According to PBEsol, NbB₃ [C2/c] has a resistivity rise at 300 K of 0.47 % per K, a resistivity at 77 K of 1.1 μΩ cm, a resistivity of 8nm wire along best of three axes at 300 K of 26 μΩ cm, a current weighted mean free path at 300 K of 8.6 nm, a Drude lifetime at 300 K of 13 fs and an electronic thermal conductivity by Wiedemann Franz at 300 K of 44 W/(m K).